Simulation summary

Q: What does r²SCAN0 give for thallium hexafluorophosphate (space group R3̄m)?
A: The computed Eg (direct) is 8.445 eV.

Q: What does HSE give for CsP₃ (space group I4/mcm)?
A: The computed Eg (direct) is 2.042 eV.